First-principles data

Q: What does r2SCAN+rVV10 give for the reaction Si-CH3 + HF → Si-F + CH4 of one molecule with one Si-CH3 bond in a-SiCN:H with 39 at.% H (modeled as Si36N22C28H54) (at one 1.86 Å bond picked as typical, with the attacked Si bonded to 3 N and 1 C, and the leaving C to 3 H and 1 Si at angles of 109°, 112° and 113° to the bond, before the molecule comes) (remark: the glass is a bond-switching model)?
A: The q_Bader(attacked Si) is 3.03 e and the AIM charge on the departing carbon atom is -0.72 e.

Q: What does r2SCAN+rVV10 give for the reaction Si-CH3 + HCl → Si-Cl + CH4 of one molecule with one Si-CH3 bond in porous organosilicate glass (SiCOH) with two methyl groups to three Si (modelled as Si27C18O45H54) (at one 1.83 Å bond picked as typical, with the attacked Si bonded to 3 O and 1 C, and the leaving C to 3 H and 1 Si at angles of 110°, 111° and 111° to the bond, with the molecule beside it, before it reacts) (remark: the glass is a bond-switching model)?
A: The q_Bader(attacked Si) is 3.16 e, the AIM charge on the departing carbon atom is -0.75 e, the Bader charge q of the Cl from the incoming molecule is -0.41 e and the net Bader charge on the transferring H is 0.38 e.